Crystal & Space group & System & Functional & Calculated bandgap [eV] \\
\hline
CsRb3Sc4S8 & R3m & - & GGA-PBEsol & 1.7 \\
YMnPdSi2 & I-4m2 & (100) surface, 6.0 Å film & HSE & 0.0 \\